Calculated properties

According to HSE06, Hf₂ZrRh (space group P4/mmm) (-0.8% uniaxial strain along [110]) has an electronic DOS in a window of about ±0.2 eV centered on the Fermi energy of 0.690 states/eV per atom, an average v_F of 4.212 10⁵ m/s, a strain energy E_s of 0.649 meV/atom and a tension-positive uniaxial stress of -1.270 GPa.
At the vdW-DF-C09 level, TiRhAu (space group C2/c) shows an electronic DOS in a window of about ±0.2 eV centered on the Fermi energy of 0.469 states/eV per atom.
According to LAK, Mo2AsP (space group Imm2) (on the lattice of Ta2AsP) has an electronic DOS in a window of about ±0.2 eV centered on the Fermi energy of 0.660 states/eV per atom and an average v_F of 3.512 10⁵ m/s.
At the WC level, fluorite-type cobalt disilicide (+1% biaxial strain in the (001) plane) shows an electronic DOS in a window of about ±0.2 eV centered on the Fermi energy of 0.348 states/eV per atom and an average v_F of 7.384 10⁵ m/s.
According to LDA, Nb5Pt (space group Cmmm) has an electronic DOS in a window of about ±0.2 eV centered on the Fermi energy of 0.789 states/eV per atom.
At the r2SCAN+SOC level, ordered Nb₀.₂₅Ta₀.₇₅ (space group P4₂/mmc) shows an electronic DOS in a window of about ±0.2 eV centered on the Fermi energy of 0.924 states/eV per atom.
At the r2SCAN+D3(BJ) level, ZrTaSnSe₆ (space group P3m1) shows an electronic DOS in a window of about ±0.2 eV centered on the Fermi energy of 0.292 states/eV per atom.
According to HISS, Nb₄CuSn (space group I422) has an electronic DOS in a window of about ±0.2 eV centered on the Fermi energy of 0.551 states/eV per atom, a polycrystalline shear modulus in the Voigt-Reuss-Hill approximation of 99.73 GPa, an E_VRH of 254.4 GPa, a single-crystal elastic constant C11 of 284.2 GPa, a single-crystal elastic constant C12 of 154.1 GPa and a single-crystal elastic constant C13 of 121.8 GPa.
According to HSE06, VNi5 (space group Cmmm) has an electronic DOS in a window of about ±0.2 eV centered on the Fermi energy of 0.573 states/eV per atom.
According to r2SCAN+rVV10, AlCo₂Ni (space group P4/mmm) has an electronic DOS in a window of about ±0.2 eV centered on the Fermi energy of 0.651 states/eV per atom, an average v_F of 2.566 10⁵ m/s, a DOS spin polarization near E_F of -63.34 % and a largest on-site spin moment of 1.675 Bohr magnetons.
According to r2SCAN+SOC, MgHf₃N (space group Pm-3m) has an electronic DOS in a window of about ±0.2 eV centered on the Fermi energy of 0.555 states/eV per atom.
At the LDA level, Pt6InGe (space group I-42m) shows an electronic DOS in a window of about ±0.2 eV centered on the Fermi energy of 0.512 states/eV per atom.